First-principles data

[r2SCAN+rVV10, for its lowest face] Rh3Bi2S2 (C2/m): γs = 0.39 J/m^2, workfunction ϕ = 4.59 eV
[r2SCAN+rVV10, for its lowest face] Ta3Te2 (I4/mmm): γs = 0.25 J/m^2, workfunction ϕ = 3.77 eV
[r2SCAN+rVV10, for its lowest face] InNi6Te2 (I4mm, #107): γs = 0.55 J/m^2, workfunction ϕ = 4.48 eV
[r2SCAN+rVV10, for its lowest face] Au3HgSr2 (Cm, #8): γs = 0.74 J/m^2, workfunction ϕ = 2.82 eV